At the harmonic transition-state theory on rev-vdW-DF2 level, MoOCl4* → MoOCl3* + Cl* on Mo(110) precovered with 5.3 Cl/nm² (1.12 nm² cell) (remark: this method missed its lab check on clean surfaces' barriers; the layer rearranges into a higher form than its reference, and a lower one may exist) shows a log10 of the reaction probability per collision from the gas (300 °C, if the layer doesn't block it) of 0.0.
According to r²SCAN-D4//ωB97X-D3(BJ), the gas-phase dissociative electron attachment e⁻ + InHMe2 → InMe2⁻ + H (remark: not checked against measurements) has a thermochemical threshold energy at 0 K of 1.72 eV.
At the CCSD(T)//ωB97X-D3(BJ) level, the dissociative (e,2e) reaction of gas-phase GaHF2 leading to neutral GaHF and the F⁺ ion (remark: not checked against measurements) shows a thermochemical threshold energy at 0 K of 22.87 eV.
At the r²SCAN level, Zn solute atom in the Σ7 (321)/[-111] symmetric tilt GB in face-centred cubic Cu (one solute atom per 0.96 nm²) (remark: only its sign was checked against measurements) shows a Rice-Wang change in the work of separation per solute atom (negative if embrittling) (solute left where the cleavage finds it) of -0.10 eV and a change in the work of separation per area (solute left where the cleavage finds it) of -0.02 J/m².
At the harmonic transition-state theory on rev-vdW-DF2 level, the elementary step SiF2CH3* + * → SiFCH3* + F* on CoSi2(111) with Si termination (remark: this method missed its lab check on barriers) shows a log10 of the forward rate constant in s⁻¹ (200 °C) of 7.4, a log10 of the forward rate constant in s⁻¹ (300 °C) of 8.2, a log10 of the forward rate constant in s⁻¹ (400 °C) of 8.8 and a log10 of the backward rate constant in s⁻¹ (300 °C, per site at unit coverages) of 11.0.
At the ωB97X-D3(BJ) level, the gas-phase oxidative addition Ir(acac)(CO)2 + SiH2Cl2 → Ir(SiH2Cl)(acac)Cl(CO)2 (acac: acetylacetonate) shows an activation entropy at 298 K and 1 bar (from separated reactants, singlet path) of -185.6 J/(mol K) and a zero-point contribution to the activation enthalpy (from separated reactants, singlet path) of 2.5 kJ/mol.
According to PBE0-D3(BJ)/SMD//B3LYP-D4, Si nitride Si-N bond cleavage by H2PO4⁻ (SiF3-N(SiH3)2 cluster, aqueous phase) (3 further explicit waters, etchant at 1 mol/L, a second alternative to the lowest path found, associative path) (remark: this method missed its lab check; ωB97M-V's Si-N barriers are far below those from measured etch rates) has a Gibbs energy barrier at 25 °C (largest rise from the reactants or any minimum reached first) of 43.8 kJ/mol.
According to HSE06, P on O's site in HfO2 [Pca21] (on the 4a site with 3 Hf + 1 O neighbours at a mean 2.21 Å) (remark: a further charge may be stable; not checked against measurements) has a highest stable charge of 7 e and a lowest stable charge of -1 e.
At the transition-state theory on r²SCAN+rVV10 level, HfCl4 adsorbed on 4H-SiC(0001), with one H on each top Si atom (0.98 nm² cell, gas at 10 Pa) (remark: not checked against measurements; on the hexagonally stacked one of this polytype's two terraces) shows a log10 of the equilibrium fractional coverage by the intact molecule, ignoring reactions (250 °C) of -10.0.
At the r²SCAN with semicore states level, an O atom (bonded to 3 Ga at 1.85 to 1.90 Å) (the lower in coupling of 2 such) in amorphous form of Ga2O3 (defect-free, quenched sample 3) (remark: such values missed their lab check; a learned potential made the glass) shows a quadrupole coupling C_Q of ¹⁷O of 4.52 MHz.
According to r²SCAN, Na on Zn's site in ZnInGaO4 [R3m] (ordered model, charge -1) has a distance from Na to O (the nearest O) of 2.15 Å, a stretching force constant between Na and O (the nearest O) of 4.2 eV/Å², a distance from Na to O (the 2nd to 4th nearest O) of 2.20 Å, a stretching force constant between Na and O (the 2nd to 4th nearest O) of 3.4 eV/Å², a distance from Na to O (the 5th nearest O) of 2.43 Å and a stretching force constant between Na and O (the 5th nearest O) of 0.3 eV/Å².
According to HSE06 (partly with r²SCAN force constants) + T-matrix and Boltzmann transport, an antimony substitutional on boron in BN [F-43m, #216] (charge +2, no free-carrier scattering) (remark: the same calculation in r2SCAN missed its lab check on dopants that give free carriers; the defect's scattering is probably a little low; from a small supercell, whose images affect the defect strongly) has a threshold defect concentration (lowering the lattice thermal conductivity at 300 K by 10%) of 2.3e+18 cm⁻³ and a threshold defect concentration (lowering the lattice thermal conductivity at 300 K by 50%) of 4.5e+19 cm⁻³.
At the PBEsol level, ZnO (wurtzite), Li content 4.17% and Al content 4.17% of cation sites (stress-free, one quasi-random Zn44Li2Al2O48 cell, single domain) (remark: not checked against measurements) shows a piezoelectric constant e33 of 1.22 C/m², a piezoelectric constant e31 of -0.63 C/m², a piezoelectric constant e15 of -0.48 C/m² and a piezoelectric constant e31,f of a clamped film of -1.24 C/m².
At the r²SCAN level, V_O defect in the interface region of a-Al2O3 on a-InGaZnO4 (2.0 Å into the amorphous Al2O3 from interface 2, at a site bonded to 2 Al) (remark: one site in one model; not converged with the cell's size; a lower structure may be missing; the same calculation in HSE06 missed its lab check) shows an effective correlation energy U (charge +1) of -1.80 eV.
According to r²SCAN with HSE06 band edges, a lithium substitutional on gallium in wurtzite GaN [P63mc, #186] (in the growth that favours it most, with chemical potentials relative to the elements of -0.55 eV for Li and -0.27 eV for Ga) (remark: not checked against measurements) has a formation energy with Fermi level at valence band top (charge -2) of 6.39 eV and a formation energy with Fermi level in mid gap of 3.18 eV.
According to binary-encounter-Bethe (BEB) theory on Hartree-Fock orbitals with an ωB97M-V threshold, gaseous AlMe2(dmp) (name: (3-dimethylaminopropyl)dimethylaluminium) (remark: not checked against measurements) has a peak total electron-impact ionization cross section of 24.2 Å² and an electron energy at the peak of the ionization cross section of 72 eV.
According to r²SCAN ΔSCF on HSE06 geometries, an O atom (bonded to 2 Si at 1.63 to 1.64 Å with an angle of 124°; 1.7 Å into the amorphous SiO2 from the SiO2/HfO2 interface nearest the channel's lower face) in a stack of HfO2/SiO2 on Si(001) (remark: atoms' shifts narrowly missed their lab check; one small model of the interface) has a core-level O 1s binding-energy shift (relative to the mean line inside the amorphous SiO2 on the channel's upper face) of 0.29 eV.
According to ωB97M-V//ωB97X-D3(BJ), the gas-phase dissociation GeCl2(NMe2)⁻ → GeCl2⁻ + NMe2 (remark: not checked against measurements) has a dissociation energy at 0 K of 2.83 eV.
According to ωB97M-V/SMD//B3LYP-D4, the second transition state in the aqueous cleavage of the Y-O bond of Y(OH)2(H2O)-OSi(OH)3 (a cluster model of a silicate of Y) by HCl (3 further explicit waters, etchant at 1 mol/L, its parts already together, a path on which the metal first binds the new group; at this point: Y-O breaks) has a Y-O Wiberg bond order (bond to the leaving group) of 0.10, an intrinsic atomic orbital charge on the central Y of 1.36 e and an intrinsic atomic orbital charge on the leaving O of -1.05 e.
At the HSE06 level, the silicon-germanium pair (Si(Al)–Ge(Al)) in wurtzite AlN [P63mc, #186] (in its lowest form at each charge) (remark: its two charges lie on unlike sites or axes; not checked against measurements) shows a transition level above the valence band top at a hydrostatic volume change of -1.5% (0/-2) of 5.414 eV, a transition level above the valence band top at a hydrostatic volume change of +1.5% (0/-2) of 5.284 eV, a transition level above the valence band top at -2% biaxial strain in the (001) plane (0/-2) of 5.626 eV, a transition level above the valence band top at +2% biaxial strain in the (001) plane (0/-2) of 5.010 eV, a transition level above the valence band top at -1% strain under uniaxial stress along [100] in the most favourable orientation (0/-2) of 5.401 eV and a transition level above the valence band top at +1% strain under uniaxial stress along [100] in the most favourable orientation (0/-2) of 5.286 eV.
At the r²SCAN+rVV10 level, Mg-substituted m-phase HfO2 (P21/c) with a Mg cation fraction of 3.12% and a compensating O-vacancy fraction of 1.56% (clamped to the polar phase's (001) plane at 0% biaxial strain, in its own lowest orientation, one quasi-random Hf31MgO63 cell) (remark: not checked against measurements) shows a mean static permittivity (at fixed strain) of 17.0, a static permittivity normal to the film (at fixed strain, with its long axis along the film's normal and its twofold axis in the film's plane) of 14.5, a mean optical permittivity of 4.54, a lowest principal static permittivity (at fixed strain) of 14.1, a middle principal static permittivity (at fixed strain) of 18.2 and a highest principal static permittivity (at fixed strain) of 18.6.
At the optB88-vdW//rev-vdW-DF2 level, splitting of AlH2(N(CH3)3)* into AlH2* and N(CH3)3* on the Al/Rh termination of RhAl(110) (remark: the same calculation in rev-vdW-DF2 missed its lab check) shows an activation barrier from the adsorbed reactant of 0.79 eV.
According to PBEsol on r²SCAN+rVV10 geometries, perovskite BaTiO3 with 1 Ga_Ti and 1 Nb_Ti substitutions in 8 formula units (lowest arrangement found, stress-free, space group Cm, pseudocubic axes a ≤ b ≤ c) (remark: not checked against measurements) has a mean Born effective charge of O along a of -3.02 e, a mean Born effective charge of O along b of -3.02 e and a mean Born effective charge of O along c of -2.91 e.
At the PBE0-D3(BJ)//ωB97X-D3(BJ) level, the reactant complex of the gas-phase oxidative addition Rh(C2H4)(acac) + H2O → RhH(C2H4)(acac)(OH) (singlet; acac: acetylacetonate) (remark: not checked against measurements) shows an enthalpy at 298 K relative to the separated reactants of -88.9 kJ/mol.
At the PBEsol on r²SCAN+rVV10 geometries level, an unsupported 4-cation-layer Hf0.5Zr0.5O2 (001) slab cleaved from the tetragonal P42/nmc phase (indexed on a 3.6 × 3.6 × 5.2 Å cell, Hf and Zr in alternate planes, in-plane lattice relaxed, with areas as cut, bare) (remark: not checked against measurements; the film left that phase as it relaxed, and what it became depends on the search) shows an excess energy per surface area (mean of both faces, relative to the crystal) of 0.879 J/m², an energy relative to the bulk monoclinic (P21/c) phase of 458.3 meV per cation and a magnitude of the difference between its faces' vacuum levels of 0.00 eV.
According to binary-encounter-Bethe (BEB) theory on Hartree-Fock orbitals with an ωB97M-V threshold, gaseous AlH2(vinyl) (name: dihydrido(vinyl)aluminium) (remark: not checked against measurements) has a peak total electron-impact ionization cross section of 8.70 Å² and an electron energy at the peak of the ionization cross section of 64 eV.
According to HSE06 on r²SCAN geometries, an In atom (bonded to 6 O; 2.95 Å from the defect) at interstitial H (charge -1; as a hydroxyl; nearest metals In at 2.6 Å, In at 2.6 Å, Ga at 2.6 Å, In at 3.0 Å and In at 3.1 Å) in amorphous In-Ga-Zn-O (In:Ga:Zn = 2:1:1) (remark: such values missed their lab check, which had only other elements; a learned potential made the glass; it may ionize in a larger cell; metals trap two of the electrons, and in HSE06 such forms are almost never as stable as charge +1; includes a lasting rearrangement of the glass) has a quadrupole coupling C_Q of ¹¹⁵In of -200 MHz.
At the transition-state theory on r²SCAN+rVV10 level, the reaction HfCp(NMe2)3 → C11H22HfN3* + H* (by C-H scission; HfCp(NMe2)3 = (cyclopentadienyl)tris(dimethylamido)hafnium) at a full inhibitor layer of 1,3-dimethylimidazol-2-ylidene (bound by IMe → C5H7N2* + ½ H2; 3.4 per nm²), less one molecule per cell, on bare W(110) slab (1.48 nm² cell, gas at 10 Pa) (remark: not checked against measurements; with estimated vibrations) shows a Arrhenius activation energy of the reaction from the adsorbed state (250 °C) of 0.01 eV, a log10 of the prefactor of the reaction from the adsorbed state in s⁻¹ (250 °C) of 8.2, a log10 of the rate constant of the reaction from the adsorbed state in s⁻¹ (250 °C) of 8.1, a log10 of the reverse rate constant in s⁻¹ (250 °C) of 2.1 and a log10 of the reaction probability per collision (250 °C) of -2.3.
According to scalar-relativistic r²SCAN, the isolated neutral Sc–Re diatomic system (lowest electronic state found) has a highest occupied orbital energy (0.7 Å apart) of -4.26 eV, a highest occupied orbital energy (0.8 Å apart) of -5.02 eV, a highest occupied orbital energy (0.9 Å apart) of -6.10 eV, a highest occupied orbital energy (1 Å apart) of -5.56 eV, a highest occupied orbital energy (1.1 Å apart) of -5.22 eV and a highest occupied orbital energy (1.2 Å apart) of -4.63 eV.
At the scalar-relativistic Hartree-Fock level, the isolated neutral Cu–Se diatomic system (lowest electronic state found, relative to the separate atoms) (remark: not checked against measurements) shows an interaction energy (2 Å apart) of -0.447 eV.
At the scalar-relativistic r²SCAN level, the isolated neutral Kr–Sn diatomic system (lowest electronic state found, relative to the separate atoms) (remark: not checked against measurements) shows an interaction energy (0.7 Å apart) of 909.2 eV, an interaction energy (0.8 Å apart) of 555.4 eV, an interaction energy (0.9 Å apart) of 343.0 eV, an interaction energy (1 Å apart) of 218.9 eV, an interaction energy (1.1 Å apart) of 144.6 eV and an interaction energy (1.2 Å apart) of 98.14 eV.
At the ωB97M-V//ωB97X-D3(BJ) level, gaseous ReHF5 shows a ground-state spin multiplicity of 2.